Simulation summary

formula & space group & theory & real relative permittivity (n² − k²) at 633 nm & imaginary part of the dielectric function at 633 nm \\
\hline
La3HfPd12 & P4/mmm & r2SCAN & 27 & 20 \\
La$_{2}$Y$_{3}$Ag$_{3}$ & Immm & r2SCAN & -10 & 15 \\